Computed values

r²SCAN+rVV10 run on dhcp lanthanum metal (P6_3/mmc) finished: site-resolved spin magnetic moment of La = 0.00 μB
DFT-HSE06 run on La5Si3 (I4/mcm) finished: site-resolved spin magnetic moment of La = 0.21 μB
RPBE run on C15 LaRu2 (Fd-3m) finished: site-resolved spin magnetic moment of La = 0.00 μB, site-resolved spin magnetic moment of Ru = 0.00 μB
rVV10 run on lanthanum germanide (La5Ge3) (P6_3/mcm) finished: site-resolved spin magnetic moment of La = 0.00 μB